Simulation summary

Ba<sub>8</sub>PtN<sub>2</sub> in C2/m, No. 12
functional: r²SCAN+rVV10
K<sub>0</sub>: 8 GPa

La<sub>2</sub>ZnScS<sub>5</sub> in Cmc2<sub>1</sub>, No. 36
functional: r²SCAN
K<sub>0</sub>: 78 GPa

YbGa<sub>2</sub> in P6/mmm, No. 191
functional: r²SCAN
K<sub>0</sub>: 54 GPa

D03 Mn<sub>3</sub>Si
functional: r²SCAN
K<sub>0</sub>: 194 GPa